First-principles data

PBEsol on HSE06 geometries predicts that a gallium vacancy next to arsenic on the gallium site in zincblende GaAs (-2 charge state, S = 1/2, symmetry close to Cs) has a total arsenic spin population of 0.78 electrons and a total gallium spin population of 0.22 electrons.